Computed values

- AlO(OH) (R3m, rhombohedral): optB86b-vdW magnetic moment 0.0 μB/atom
- Ca2Cu2In (P4/mbm, tetragonal): DFT-PBE magnetic moment 0.0 μB/atom
- NbI (P63/m, hexagonal): r2SCAN+rVV10 magnetic moment 0.0 μB/atom
- LiTlO2 (P3m1, trigonal): DFT-r2SCAN magnetic moment 0.0 μB/atom
- Cs2BiInCl6 (Fm-3m): DFT-r2SCAN magnetic moment 0.0 μB/atom
- Ca2Ni (R-3m): DFT-PBE magnetic moment 0.0 μB/atom
- Tl2BaHgF6 (R-3, rhombohedral): DFT-PBEsol magnetic moment 0.0 μB/atom
- Li2Be3GeN4 (R3m): DFT-r2SCAN magnetic moment 0.0 μB/atom
- VMn4Fe3Al3 (Cmcm, orthorhombic): DFT-r2SCAN magnetic moment 0.0 μB/atom
- VBO4 (C2221): DFT-r2SCAN magnetic moment 0.0 μB/atom
- KCuZnF6 (R-3m): DFT-r2SCAN magnetic moment 0.0 μB/atom
- AlCrVSe4 (Pmc21, orthorhombic): DFT-r2SCAN magnetic moment 0.0 μB/atom
- CrO(OH) (Pmn21, orthorhombic): r2SCAN+rVV10 magnetic moment 0.0 μB/atom
- NiCr2O6 (P42/mnm, tetragonal): r2SCAN+U magnetic moment 0.4 μB/atom
- YCl3 (Pnma, orthorhombic): r2SCAN+rVV10 magnetic moment 0.0 μB/atom
- SrMg2Pt3 (P6/mmm, hexagonal): DFT-r2SCAN magnetic moment 0.0 μB/atom
- Cs2CuAuSe6 (C2, monoclinic): DFT-r2SCAN magnetic moment 0.0 μB/atom
- half-Heusler ScPdBi: r2SCAN+rVV10 magnetic moment 0.0 μB/atom
- KAu2F7 (C2/c, monoclinic): DFT-r2SCAN magnetic moment 0.0 μB/atom
- beta-MnB4O7: DFT-r2SCAN magnetic moment 0.0 μB/atom
- Tl7Fe2O2Cl8 (I4/mmm): DFT-PBEsol magnetic moment 0.0 μB/atom
- GaCr2AsO8 (Imm2, orthorhombic): DFT-r2SCAN magnetic moment 0.3 μB/atom
- WRe2 (P6/mmm, hexagonal): DFT-PBE magnetic moment 0.0 μB/atom
- Ra2AcNbO6 (R3, rhombohedral): r2SCANh magnetic moment 0.0 μB/atom